Simulation summary

When AgAuSn (space group No. 216) is calculated with r2SCAN-L, the mean density of states in a window of roughly ±0.2 eV centred on E_F is 0.386 states/eV per atom and the ⟨v_F⟩ is 10.59 10⁵ m/s.

When ScGaAlN3 (space group No. 44) (pressure: 5 GPa) is calculated with DD-r2SCANH, the calculated lowest direct bandgap is 3.657 eV.

When Ti2Ta (space group Cmcm) (on the lattice of Ti2V) is calculated with r2SCAN, the average nearest-neighbor distance ⟨d_NN⟩ is 2.649 Å and the avg. NN distance at the Ta site (12 neighbors) is 2.833 Å.

When ordered InP0.75As0.25 (space group No. 156) (uniaxial strain ∥ [0001]: +1.6%) is calculated with vdW-DF3-opt2, the cell volume per atom is 27 Å³/atom.

We ran HSE12s+SOC on CaYRh2 (space group Fm-3m) and found that its cell volume per atom is 20 Å³/atom.

We ran HSE06 on CaInVF6 (space group No. 149) (uniaxial strain ∥ [0001]: -1.5%) and found that its net spin moment is 0.2 μ_B/atom.

We ran vdW-DF-cx on tungsten oxytribromide (space group No. 12) and found that its cell volume per atom is 25 Å³/atom.

When LiCdPTe4 (space group No. 82) is calculated with HSE06 (remark: without LO-TO splitting), the ω_max(Γ) is 374 cm^-1.